Computed values

atomic Cl adsorbed on amorphous SiO2 with 4.1 Si-CH3 per nm², coverage 0.69 per nm², reacted: on 1 Si, CH3 came loose from the slab, and in the surface 1 Si-C bond opened by rev-vdW-DF2//r²SCAN+rVV10 (remark: not checked against measurements; one small patch, and a learned potential made the glass; other products may be lower) → reaction energy for chemisorption from the gas, with reaction at the surface (negative = exothermic) -1.09 eV
H$_{2}$O$_{2}$ adsorbed on silicon (100)-(2×1) terminated with one F per dimer atom, coverage 0.85 per nm², reacted: split into 2 × OH (on Si), 1 O-O bond opened by r²SCAN+rVV10 (remark: not checked against measurements; other products may be lower) → reaction energy for chemisorption from the gas, with reaction at the surface (negative = exothermic) -6.05 eV